1. cubic boron arsenide (space group F-43m), point defect S(As), uncharged, spin magnetic moment 1 μ_B: DFT (r2SCAN) S displacement from the ideal lattice site 0.20 Å